Computed values

Compound & Space group & Method & Average surface energy γ$_{avg}$ of the Wulff particle [J m-2] & Fraction of the Wulff shape covered by the predominant {hkl} family [%] & Equilibrium morphology flatness & Elongation of the Wulff shape & Particle sphericity from the Wulff construction & Energy of formation for a particle 5 nanometres in size [eV atom⁻¹] \\
\hline
O$_{3}$PdSr & Pbca & r2SCAN & 0.80 & 48 & 1.09 & 3.06 & 0.79 & -1.536 \\